## beta-Ga2O3, F–N complex (F_O–N_O), charge 0, on the O site with 3 Ga at 1.84 to 1.94 Å and the O site with 4 Ga at 1.87 to 2.07 Å, atom: Ga with 5 O at 1.96 to 2.14 Å and 1 N at 1.97 Å, 2.0 Å from the defect
r2SCAN results
Bader charge of Ga (ground state): 1.94 e
change in the Bader charge of Ga (from the perfect crystal): -0.06 e